Computed values

formula; symmetry; case; theory; remark; result
rock-salt lead monoselenide; -; -; DFT (r2SCAN); -; net magnetization 0.00 Bohr magnetons per atom
Er2O2(SO4); C2/c; -; hybrid DFT (HSE06); 4f levels left out; theoretical Eg^dir 7.26 eV
cubic germanium(II) telluride (210) surface; -; -; r²SCAN+rVV10; perhaps lowered by a distortion; specific surface energy 0.41 J/m²
Pb4MgSeS4; I4/m; gap: HSE06, wavelength: 589, thickness: 500; r²SCAN+rVV10 with independent particles and HSE06's gap; -; "spread in the absorption edge across light polarizations 0.04 eV; absorption coefficient at 589 nm 5.06 per μm; theoretical maximum solar cell efficiency for a film 500 nm thick 25.8 %; independent-particle electronic dielectric constant 11.15"
ordered Ga0.75Al0.25; Pm-3m; -; r²SCAN, from the Fermi surface; -; directionally averaged Drude plasma energy 12.13 eV
holmium monosulfide; Fm-3m; -; isotropic Eliashberg theory in r²SCAN; -; superconducting transition temperature from isotropic Eliashberg theory 3.6 K
TiWMo2O8; Cmc21; -; hybrid DFT (HSE06); -; theoretical electronic band gap 1.94 eV
ordered Zr0.2Ti0.8C; I4/m; -; DFT (r2SCAN); -; "density 5.29 g cm⁻³; formation energy with respect to competing phases 58 meV per atom; cohesive energy 7.18 eV/atom; total DOS at the Fermi energy 0.13 per eV per atom"
Pt4Ge3Sb2Te3; P1; -; hybrid DFT (HSE06); -; theoretical electronic band gap 0.24 eV
Ruddlesden-Popper Ba2RuO4 (001) surface; -; -; DFT (r2SCAN); -; WF 1.75 eV
Sr2MgH2O2; I4/mmm; -; hybrid DFT (HSE06); -; average volume per atom 14.7 Å³/atom
Cd2Sn2AsP3; C2; -; r²SCAN+rVV10; -; "density 5.06 g cm⁻³; formation energy with respect to competing phases 2 meV per atom; cohesive energy 3.07 eV/atom"